Simulation summary

We ran RPBE ΔSCF on r²SCAN+rVV10 geometries on a surface Ru atom (bonded to 9 Ru; level with the surface's top heavy atom; one of 16 alike) of bare Ru(0001) and found that its core-level Ru 3d5/2 binding energy (from the Fermi level, calibrated to one measured line) is 279.65 eV and its core-level Ru 3d5/2 binding-energy shift (relative to the substrate's own line) is -0.35 eV.